DFT results

r²SCAN run on Ga2Rh3V in P4/mmm finished: formation energy per atom = -0.62 eV atom⁻¹
GAM run on B7P2As3Sb2 in R3m finished: formation energy per atom = 0.20 eV atom⁻¹
LAK run on NbRh3Ga2 in P4/mmm (remark: doubtful: it includes the strain energy of another functional's geometry) finished: formation energy per atom = -0.64 eV atom⁻¹
optB88-vdW run on SnTeH2 in R-3m finished: formation energy per atom = 0.40 eV atom⁻¹
GGA-PBEsol run on ordered Al3Mo0.5W0.5Co2 in I4/mmm finished: formation energy per atom = -0.39 eV atom⁻¹
HSE run on ordered Sr0.5Ca0.5F in R-3m finished: formation energy per atom = -2.97 eV atom⁻¹
r²SCAN run on HfTa2TiN2 in Pm finished: formation energy per atom = -1.23 eV atom⁻¹
WC run on BaMg2PAs in P3m1 finished: formation energy per atom = -0.97 eV atom⁻¹